First-principles data

| Formula | Case | Theory | Remark | Enthalpy of mixing from the two-dimensional end members MgSn₅O₆ and MgGe₅O₆ of the same structure type [meV atom⁻¹] |
|---|---|---|---|---|
| MgSnGe4O6 | sheet | r2SCAN | doubtful: the cell and its end members may not have kept one structure | -1.450 |